Computed values

Crystal	Symmetry	Case	Functional	Result
Ir5Co7	Pmm2	neutral Ir monovacancy (site 1 of 5), 48-atom supercell	DFT-r2SCAN	N(E) within ~0.4 eV of EF 0.899 states/eV per atom; spin polarisation of the electronic states near the Fermi level -38.18 %; total spin magnetic moment of the cell 61.02 μ_B; maximum spin magnetic moment on a single atom 2.063 μ_B
Zr2TaMoC4(11-20) surface	R3m	d_slab = 8.0 Å	DFT-r2SCAN	specific surface energy 3.0 J/m²